DFT results

crystal & symmetry & theory & B$_{0}$ [GPa] & measured \\
\hline
Pr$_{2}$Ni$_{17}$ & P6$_{3}$/mmc & r2SCAN & 159 & - \\
Al$_{2}$Hf$_{3}$N$_{6}$ & R$\bar{3}$m & r2SCAN+rVV10 & 228 & - \\
Y$_{3}$Sb$_{5}$O$_{12}$ & I$\bar{4}$3m & r2SCAN & 72 & - \\
AgCuAl$_{2}$Te$_{4}$ & I$\bar{4}$ & r2SCAN+rVV10 & 54 & - \\
Ca$_{3}$Ge$_{2}$S$_{2}$ & R$\bar{3}$m & r2SCAN & 60 & - \\
Mg2Pt5Ge & Pbam & r2SCAN & 190 & - \\
BaCuScSe$_{3}$ & Cmcm & r2SCAN & 55 & - \\
Ti10SiSb5 & I422 & r2SCAN & 125 & - \\
ScCo3B & Pm-3m & r2SCAN & 165 & - \\
Sr$_{5}$Ir$_{4}$As$_{4}$Br$_{2}$F$_{4}$ & P4/nmm & r2SCAN+rVV10 & 70 & - \\
K$_{2}$MgSnSe$_{2}$S$_{2}$ & P$\bar{4}$2$_{1}$m & PBEsol & 24 & - \\
Zr3B2N2 & P63/mmc & r2SCAN & 252 & - \\
orthorhombic InS & - & PBEsol & 33 & - \\
RbBiO$_{3}$ & Pnma & r2SCAN & 39 & - \\
MgAlGeN3 & Cc & r2SCAN & 178 & - \\
Nb$_{5}$Si$_{3}$ & I4/mcm & r2SCAN & 205 & - \\
Zr$_{2}$VW$_{2}$ReO$_{16}$ & P1 & r2SCAN+rVV10 & 112 & - \\
Ba$_{3}$AgCdS$_{3}$F$_{3}$ & Pmmn & r2SCAN & 55 & - \\
TlCu$_{18}$In$_{9}$Ga$_{8}$O$_{36}$ & P$\bar{3}$m1 & r2SCAN & 149 & - \\
Nb2MoBC2 & Cmcm & r2SCAN & 312 & - \\
BaBiO$_{3}$ & P$\bar{1}$ & PBEsol & 83 & BaBiO3 (C2/m): bulk modulus 157 GPa (high-pressure X-ray diffraction) \\
TlNbV$_{2}$O$_{8}$ & Pbcm & r2SCAN & 16 & - \\
IrSb$_{2}$ & P2$_{1}$/c & r2SCAN+rVV10 & 134 & - \\
Na2MgHfTe4 & P2/m & r2SCAN & 34 & - \\